Calculations on the (10-10) surface of Mg2LaAu4Zn (R-3m) (6.5 Å film) with r2SCAN meta-GGA yield a D(E) averaged from about 0.2 eV below to about 0.2 eV above EF of 0.378 states/eV per atom.
Calculations on substitutional Mg on the Al site (MgAl) (site 2 of 4) in kyanite (Al2SiO5) (1 in 8) with DFT (PBEsol) (remark: doubtful) yield a total spin magnetic moment of the cell of 0.445 Bohr magnetons and a highest spin moment of any atom of 0.050 Bohr magnetons.
Calculations on neutral interstitial Be (Be_i) in VAgBeO4 (I-4, #82) (35-atom cell) with DSH (remark: doubtful) yield a calculated largest eigenvalue gap in the neighborhood of the Fermi level of 4.434 eV.
With r2SCAN meta-GGA, we obtain for a neutral W-on-Ir antisite defect (WIr) (site 1 of 3) in Ir3Ru3W2 (Pm, #6) (32-atom cell) an average outward displacement of the defect's nearest neighbors of 0.009 Å and a maximum atomic displacement in the host lattice of 0.055 Å.
Calculations on a neutral Ni-on-Co antisite in CoNi2Cu5 (Pm) (32-atom cell, from the pure elements) with r2SCAN meta-GGA yield an E_form of -0.12 eV.
With DFT-LDA, we obtain for a film, in (001) orientation, of Mo2Ta5 (about 14 Å thick ({310} on the underlying cubic axes), with Nb for the outermost Ta) a D(E) averaged from about 0.2 eV below to about 0.2 eV above EF of 0.896 states/eV per atom.
With LAK, we obtain for the (110) surface of Pb2SSe (I41/amd) (4.2 Å film) an electron affinity (EA) of 2.97 eV.
With MACE-MPA-0 (machine-learned potential), we obtain for a (100)-oriented surface of stishovite (SiO2) (8.4 Å film) a specific surface energy of 0.98 J m⁻². Experimentally, SiO2 (phase not stated) has a mean surface energy of 0.287 J/m².